DFT results

| Compound | Symmetry | Method | Volume [Å³ per atom] |
|---|---|---|---|
| CdHgS2 | P21 | r²SCAN | 25.7 |
| tetragonal SbAlPAs | I4₁md, no. 109 | PBEsol | 20.0 |
| NaRb2Ag3BiSb | R3m | PBEsol | 32.7 |
| rhombohedral VPbO₂ | R-3m, no. 166 | r²SCAN | 14.5 |